We ran r²SCAN on BiF5K2 in Cmcm and found that its formation energy from the elements is -2.8 eV/atom.
When GeHfSe in P4/nmm is calculated with r²SCAN, the net magnetization is 0.0 Bohr magnetons per atom.
We ran r2SCAN+rVV10 on ClSeTi in P21/m and found that its calculated band gap Eg is 0.0 eV.
We ran r²SCAN on O4SiZn2 in I-42d and found that its calculated density is 4.67 g/cc, its decomposition energy (negative if stable) is 15 meV per atom and its cohesive energy Ec is 4.96 eV/atom. As measured, O4SiZn2 (rhombohedral, R-3) has a density of 4.2 g/cm³.
When SrTiF6 in R-3 is calculated with r²SCAN, the volume is 13 Å3/atom.
We ran r²SCAN on Zr2FeCo in Fm-3m and found that its calculated density is 7.53 g/cc, its decomposition energy (negative if stable) is 48 meV per atom, its cohesive energy Ec is 5.38 eV/atom and its N(EF) is 0.49 per eV per atom.
We ran r²SCAN on KY2CuTe4 in P2/m and found that its net magnetization is 0.0 Bohr magnetons per atom.
We ran PET-MAD (on structures that it relaxed, not DFT) on the (001) face of PdPtSi in C2/m and found that its Ea(CO2(g) dissociative adsorption, MLIP//MLIP) is 0.73 eV and its MLIP activation barrier Ea for dissociation of adsorbed CO2 at MLIP-optimized geometries is 1.01 eV.